DFT results

1. low quartz (silica), N_O–Cu_i pair, q = 0: DFT (r2SCAN) (remark: such values missed their lab check; the frozen core may make Si's shifts 10 to 20% too large) Si 2p core-electron binding energy shift ΔCEBE referenced to defect-free bulk (initial-state model, mean of 2 atoms at a distance of 2.1 Å from the defect centre) -0.77 eV, initial-state ΔEB(Si 2p), defective minus perfect crystal, for a single atom 3.6 Å from the defect centre (lower signed value of 2 site types there) 0.51 eV, Si 2p BE shift vs. defect-free bulk in the initial-state approximation (single atom 3.6 Å from the defect centre, higher-valued of 2 environments at this distance) 0.58 eV
2. diamond cubic silicon, H_i–O_i pair, q = -1: DFT (r2SCAN) (remark: such values missed their lab check; one k-point can split like atoms by about 0.3 eV; the frozen core may make Si's shifts 10 to 20% too large) Si 2p XPS binding energy shift from the pristine host (initial-state approximation, one atom 0.0 Å away from the defect center) -0.53 eV, Si 2p core-electron binding energy shift ΔCEBE referenced to defect-free bulk (initial-state model, mean of 2 atoms at a distance of 2.3 Å from the defect centre) -0.78 eV, Si 2p XPS binding energy shift from the pristine host (initial-state approximation, one atom 2.4 Å away from the defect center) -0.76 eV, Si 2p XPS binding energy shift from the pristine host (initial-state approximation, one atom 3.3 Å away from the defect center) -0.10 eV, Si 2p core-electron binding energy shift ΔCEBE referenced to defect-free bulk (initial-state model, mean of 2 atoms at a distance of 3.4 Å from the defect centre) -0.44 eV, Si 2p XPS binding energy shift from the pristine host (initial-state approximation, one atom 3.5 Å away from the defect center) -0.43 eV
3. 4H-silicon carbide, N_i–O_i pair, 4H host, defect of charge +1 at the C site having 4 Si atoms 1.89 Å away: DFT (r2SCAN) (remark: such values missed their lab check; the frozen core may make Si's shifts 10 to 20% too large) Si 2p XPS binding energy shift from the pristine host (initial-state approximation, one atom 1.3 Å away from the defect center) 0.66 eV, Si 2p core-electron binding energy shift ΔCEBE referenced to defect-free bulk (initial-state model, mean of 2 atoms at a distance of 2.5 Å from the defect centre) 0.11 eV, Si 2p XPS binding energy shift from the pristine host (initial-state approximation, one atom 2.7 Å away from the defect center) 1.02 eV, Si 2p XPS binding energy shift from the pristine host (initial-state approximation, one atom 3.1 Å away from the defect center) 0.23 eV, Si 2p XPS binding energy shift from the pristine host (initial-state approximation, one atom 3.2 Å away from the defect center) 0.50 eV, Si 2p core-electron binding energy shift ΔCEBE referenced to defect-free bulk (initial-state model, mean of 2 atoms at a distance of 3.7 Å from the defect centre) 0.23 eV
4. β-silicon nitride, C_N–Mg_Si pair, net charge -1, on the nitrogen lattice site with 3 N–Si bonds of 1.73 Å: DFT (r2SCAN) (remark: such values missed their lab check; the frozen core may make Si's shifts 10 to 20% too large) Si 2p core-electron binding energy shift ΔCEBE referenced to defect-free bulk (initial-state model, mean of 2 atoms at a distance of 2.3 Å from the defect centre) -0.77 eV, Si 2p XPS binding energy shift from the pristine host (initial-state approximation, one atom 2.7 Å away from the defect center) -0.62 eV, initial-state ΔEB(Si 2p), defective minus perfect crystal, for a single atom 3.4 Å from the defect centre (lower signed value of 2 site types there) -1.02 eV, initial-state ΔEB(Si 2p) w.r.t. perfect crystal (avg. of 2 atoms at r = 3.4 Å from defect center, higher-valued of 2 site types at this r) 0.03 eV, Si 2p core-electron binding energy shift ΔCEBE referenced to defect-free bulk (initial-state model, mean of 2 atoms at a distance of 3.6 Å from the defect centre) -1.08 eV, Si 2p XPS binding energy shift from the pristine host (initial-state approximation, one atom 3.9 Å away from the defect center) -1.04 eV
5. zinc blende SiGe, point defect Rh_Si, ordered alloy, charge state +1: DFT (r2SCAN) (remark: such values missed their lab check; one k-point can split like atoms by about 0.3 eV; the frozen core may make Si's shifts 10 to 20% too large) Si 2p core-electron binding energy shift ΔCEBE referenced to defect-free bulk (initial-state model, mean of 11 atoms at a distance of 3.9 Å from the defect centre) 0.22 eV
6. sinoite (disilicon dinitride oxide), F_O–V_O pair, q = +1: DFT (r2SCAN) (remark: such values missed their lab check; the frozen core may make Si's shifts 10 to 20% too large) initial-state ΔEB(Si 2p) w.r.t. perfect crystal (avg. of 2 atoms at r = 2.8 Å from defect center, lower-valued of 2 site types at this r) 0.57 eV, initial-state ΔEB(Si 2p) w.r.t. perfect crystal (avg. of 2 atoms at r = 2.8 Å from defect center, higher-valued of 2 site types at this r) 1.48 eV
7. hafnium silicate (HfSiO4) (I4_1/amd), N_O–V_O pair, q = -1: DFT (r2SCAN) (remark: such values missed their lab check) Si 2p XPS binding energy shift from the pristine host (initial-state approximation, one atom 2.5 Å away from the defect center) -0.91 eV, O 1s core-electron binding energy shift ΔCEBE referenced to defect-free bulk (initial-state model, mean of 4 atoms at a distance of 2.7 Å from the defect centre) -0.34 eV, Si 2p XPS binding energy shift from the pristine host (initial-state approximation, one atom 2.8 Å away from the defect center) -0.83 eV, O 1s XPS binding energy shift from the pristine host (initial-state approximation, one atom 3.0 Å away from the defect center) -0.51 eV, O 1s XPS binding energy shift from the pristine host (initial-state approximation, one atom 3.2 Å away from the defect center) -0.53 eV, O 1s core-electron binding energy shift ΔCEBE referenced to defect-free bulk (initial-state model, mean of 2 atoms at a distance of 3.3 Å from the defect centre) -0.28 eV